At the rVV10 level, monoclinic LaYH2I4 (C2/m) (remark: doubtful: the result may have an error that comes from the set-up or the analysis) shows a reciprocal of the direction-averaged inverse hole effective mass of 2.728 m_0.
At the GLLB-SC level, orthorhombic hafnium(IV) oxide (Pbcn) ([001] axis strained uniaxially by +0.75%) (remark: doubtful) shows a reciprocal of the direction-averaged inverse hole effective mass of 2.018 m_0.
At the SOGGA level, C6H3Cl2NO2 (P21/m) (at 6 GPa) shows a reciprocal of the direction-averaged inverse hole effective mass of 3.276 m_0.
At the HSE06 level, Cs2NaTbCl6 (Fm-3m) (remark: doubtful) shows a reciprocal of the direction-averaged inverse hole effective mass of 1.900 m_0.
At the LDA level, monoclinic Pb3Sb2O8 (C2/m) ((001) biaxial strain, ε = -3%) shows a reciprocal of the direction-averaged inverse hole effective mass of 1.373 m_0.
According to rev-vdW-DF2, rhombohedral LaClAt2 (R3m) ((0001) biaxial strain, ε = +1%) has a reciprocal of the direction-averaged inverse hole effective mass of 0.479 m_0, a strain-induced change in total energy of 1.691 meV atom⁻¹ and an average in-plane stress (tensile positive) of 0.731 GPa.
According to AM05, YBO2Se (Cmc21) (+1.2% uniaxial strain along [010]) (remark: doubtful) has a reciprocal of the direction-averaged inverse hole effective mass of 0.692 m_0.
According to r²SCAN, C14H14Cl2N2OZn (P-1) (at 3 GPa) (remark: doubtful) has a reciprocal of the direction-averaged inverse hole effective mass of 1.884 m_0.
At the GGA-PBEsol level, tetragonal YGe2TaO8 (I-4m2) shows a reciprocal of the direction-averaged inverse hole effective mass of 2.547 m_0.
According to r²SCAN+D3(BJ), orthorhombic CBr2Se4 (Pna21) ([010] axis strained uniaxially by -1.5%) (remark: doubtful: it relaxed to a cell whose proportions differ from the given one's by over 8%) has a reciprocal of the direction-averaged inverse hole effective mass of 3.296 m_0, a strain-induced change in total energy of 0.285 meV atom⁻¹ and a uniaxial stress (+ tensile, − compressive) of -0.233 GPa.
At the rev-vdW-DF2 level, orthorhombic tin(II) oxide (Cmce) (P = 6 GPa) shows a reciprocal of the direction-averaged inverse hole effective mass of 0.887 m_0.
At the LDA level, orthorhombic SbNO (I212121) (uniaxial [001] strain of -4.5%, laterally clamped) shows a reciprocal of the direction-averaged inverse hole effective mass of 1.786 m_0, a strain-induced change in total energy of 2.891 meV atom⁻¹ and a uniaxial stress (+ tensile, − compressive) of -1.074 GPa.
At the mBJ level, monoclinic ordered Cd2Ge0.5Si0.5O4 (P2/m) (remark: doubtful) shows a reciprocal of the direction-averaged inverse hole effective mass of 3.085 m_0.
At the GAM level, rhombohedral strontium hexafluorozirconate (R-3) (remark: doubtful) shows a reciprocal of the direction-averaged inverse hole effective mass of 6.310 m_0.
At the GLLB-SC level, PCl2 (P-1) shows a reciprocal of the direction-averaged inverse hole effective mass of 1.461 m_0.
At the PBEsol+D3(BJ) level, C6N4 (P21/c) (+1.6% biaxial strain in the (010) plane, other dimensions held) (remark: doubtful) shows a reciprocal of the direction-averaged inverse hole effective mass of 2.403 m_0.
According to optB86b-vdW, monoclinic ordered AgAl0.5Ga0.5O2 (P2/m) (remark: doubtful) has a reciprocal of the direction-averaged inverse hole effective mass of 0.773 m_0.
At the rSCAN level, cubic Y2MnS4 (Fd-3m) ([001] axis strained uniaxially by +3%) shows a reciprocal of the direction-averaged inverse hole effective mass of 0.513 m_0 and a highest spin magnetic moment among all atomic sites of 4.377 Bohr magnetons.
According to MS2, cubic Cs2PbHgCl6 (Fm-3m) ([111] axis strained uniaxially by -3.6%) has a reciprocal of the direction-averaged inverse hole effective mass of 0.479 m_0.
According to rVV10, triclinic C4H4Cl2 (P-1) has a reciprocal of the direction-averaged inverse hole effective mass of 3.166 m_0.
At the r²SCAN+rVV10 level, monoclinic TiPt3S8 (C2/m) shows a reciprocal of the direction-averaged inverse hole effective mass of 1.359 m_0.
According to SCAN, trigonal NaGeBiTe3 (P3m1) has a reciprocal of the direction-averaged inverse hole effective mass of 0.444 m_0.
According to r²SCAN, tetragonal MgTiN2 (I-42d) (remark: doubtful) has a reciprocal of the direction-averaged inverse hole effective mass of 2.094 m_0.
At the rVV10 level, orthorhombic C4H4I2ZnN2 (Imma) (P = 6 GPa) shows a reciprocal of the direction-averaged inverse hole effective mass of 0.423 m_0.
At the rev-vdW-DF2 level, CSe2 (Pbcn) (remark: doubtful) shows a reciprocal of the direction-averaged inverse hole effective mass of 0.721 m_0.
According to r²SCAN, rhombohedral ordered Sc0.25Al0.75N (R3m) ((11-20) biaxial strain, ε = -1.5%) has a reciprocal of the direction-averaged inverse hole effective mass of 1.062 m_0, a strain-induced change in total energy of 6.656 meV atom⁻¹ and an average in-plane stress (tensile positive) of -6.083 GPa.
According to rVV10, C4H10F4GeS2 (P21/c) (at 3 GPa) (remark: doubtful) has a reciprocal of the direction-averaged inverse hole effective mass of 8.787 m_0.
According to HLE16, tetragonal BeCu2SnTe4 (I-4) has a reciprocal of the direction-averaged inverse hole effective mass of 0.243 m_0.
At the GGA-PBEsol level, Cd2LuSbO6 (C2/m) (remark: doubtful) shows a reciprocal of the direction-averaged inverse hole effective mass of 2.198 m_0.
At the r²SCAN+D3(BJ) level, rhombohedral CS14 (R-3m) (P = 6 GPa) shows a reciprocal of the direction-averaged inverse hole effective mass of 1.599 m_0.
According to LDA, orthorhombic ordered In0.25Sc0.75N (Imm2) (at the lattice parameters of GaSc3N4) has a reciprocal of the direction-averaged inverse hole effective mass of 0.524 m_0.
According to GLLB-SC, monoclinic ordered Sn0.25Ge0.75Se0.75Te0.25 (Pm) (strained +2.25% in shear between [010] and [100]) has a reciprocal of the direction-averaged inverse hole effective mass of 0.441 m_0.